DFT results

Within PBE+rVV10L, orthorhombic Cd₂HgS₃ [Imm2] (biaxial ε_∥ = -2.25%, (001) plane) is found to have a calculated band gap of 0.48 eV.
Within r2SCAN, cubic ZrPdSn [F4̄3m] (remark: doubtful: the cell isn't fully relaxed) is found to have a calculated band gap of 0.00 eV.